Computed values

LDA predicts that a 2D sheet of PtOF$_2$ has an electron affinity of 8.30 eV.
rVV10 predicts that a 2D sheet of monoclinic Mo$_3$Ta$_2$S$_5$Se$_5$ [Cm] (1 layer) has a formation energy of -0.74 eV per atom.
GGA-PBEsol predicts that cadmium substituting for gallium (next to 6 Ga, 1 Pd and 7 Ru) in monoclinic Ga$_6$PdRu$_5$ [C2/m] (1 in 12) has a density of states within about 0.4 eV of the Fermi level of 0.711 states/eV per atom.
DD-r2SCANH gives a neutral aluminum vacancy (site 1 of 2) in tetragonal Al$_3$In$_3$Y$_2$N$_8$ [P-4] (32-atom cell) (remark: doubtful: the moment doesn't fit the electron count, so bands are partly filled on this k-mesh) a computed widest gap near the Fermi level of 0.584 eV, a computed gap between filled and empty levels of 0.000 eV, a net spin moment of the cell of 2 μB and a largest spin moment on one atom of 0.592 μB.
MACE-MPA-0 (machine-learned potential) predicts that La4As3N [Pm-3m] has an elastic Debye temperature of 300.0 K.
GGA-PBEsol gives Lu substituting for Y in Y2ScGa2 [P4/mbm] (1 in 12) a substitution energy of 0.15 eV.
optPBE-vdW gives monoclinic CoLa$_2$Ge$_2$ [C2/m] a density of states within about 0.4 eV of the Fermi level of 0.839 states/eV per atom.
r2SCAN+SOC gives orthorhombic CuRh$_6$Mg$_5$ (001) [Immm] (19.4 Å film) (remark: doubtful: it includes the strain energy of another functional's geometry) a surface energy of 1.71 J/m².
LC-ωPBE gives tungsten substituting for silicon in zircon-type ZrSiO$_4$ (1 in 6) a computed gap between filled and empty levels of 7.885 eV, a net spin moment of the cell of 2 μB and a largest spin moment on one atom of 1.443 μB.
r2SCAN+D3(BJ) predicts that Ga substituting for Cu in Sr2CuO3 [Immm] (1 in 5) has a substitution energy of -1.17 eV.
MACE-MPA-0 (machine-learned potential) gives orthorhombic V$_3$N$_5$ [Cmcm] a volume of 10.4 Å³ per atom.
HSE06 gives monoclinic CdPb$_4$Se$_2$STe$_2$ [Cm] a density of 7.831 g/cm³, a mean distance to the nearest neighbour of 2.994 Å, a lattice constant a of 35.81 Å, a lattice constant b of 4.358 Å, a lattice constant c of 7.552 Å and a β of the conventional cell of 93.99 °.
r²SCAN predicts that monoclinic SnTiS$_4$ (001) [P2$_1$/c] (6.1 Å film) (remark: doubtful: the cells may differ in a second way, such as a distortion that only some of them made, so their differences needn't come from the stated change) has an electron affinity of 4.42 eV.
PET-OMat-S (machine-learned potential) gives silver substituting for copper in tetragonal ZnNiCu$_2$Te$_4$ [I-42m] (1 in 8) a substitution energy of 0.13 eV.
r²SCAN gives In substituting for Al (next to 4 As) in GaAl3P2As2 [P-4m2] (1 in 12) a lattice constant a of 3.956 Å, a lattice constant c of 11.19 Å, a mean distance from the doped site to its 4 nearest neighbours of 2.586 Å and a change in volume per atom of 1.344 %.
GGA-PBEsol predicts that gallium substituting for niobium in Cr3Si-type PtNb$_3$ (1 in 24) has a density of states within about 0.4 eV of the Fermi level of 0.973 states/eV per atom.